First-principles data

Q: What does RPBE ΔSCF on r2SCAN+rVV10 geometries give for a surface Si atom (bonded to 4 Ni and Si, and to F of the adsorbate; 0.1 Å above the adsorbate-free surface's top heavy atom; one of 3 alike) beside reacted ClF3 (split into Cl (on Si) and 3 × F (on Si)) on clean NiSi(010) (Pnma setting, b the shortest axis) (coverage 0.89 per nm²) (remark: its lab check passed, but had no case like this; the thin slab distorts; the surface is metastable, as it has a lower form; other products may be lower)?
A: The core-level Si 2p3/2 binding energy (from the Fermi level, calibrated to one measured line) is 100.01 eV and the core-level Si 2p3/2 binding-energy shift (relative to the substrate's own line) is 0.33 eV.

Task: estimate the PBEsol ΔSCF on r2SCAN+rVV10 geometries result for a Si atom (in C4H12NSi; bonded to N and 2 C, and to O of the surface) of the adsorbed product of the step O-H* + SiMe2(NMe2)2 → O-SiMe2(NMe2)* + HNMe2 on (101)-oriented α-cristobalite SiO<sub>2</sub> with a single-silanol surface concentration of 4.9 × 10¹⁴ cm⁻² (coverage 0.61 per nm²) (remark: its lab check passed, but had no case like this; the product may have lower forms).
Answer: core-level Si 2p3/2 binding energy (from the vacuum level of the adsorbate-free surface, calibrated to one measured line) 106.95 eV and core-level Si 2p3/2 binding-energy shift (relative to the substrate's own line) -1.45 eV

Q: What does r2SCAN ΔSCF on r2SCAN+rVV10 geometries give for a surface Si atom (bonded to H and 3 Si; 1.5 Å below the surface's top heavy atom; one of 4 alike) of Si(100)-(2×1):H,OH with one of each on every dimer and all OH along the same edge of the row?
A: The core-level Si 2p3/2 binding energy (from the vacuum level, calibrated to one measured line) is 103.77 eV, the core-level Si 2p3/2 binding-energy shift (relative to the substrate's own line) is 0.20 eV, the initial-state part of the Si 2p3/2 shift (relative to the substrate's own line) is -0.06 eV and the final-state (screening) part of the Si 2p3/2 shift (relative to the substrate's own line) is 0.26 eV.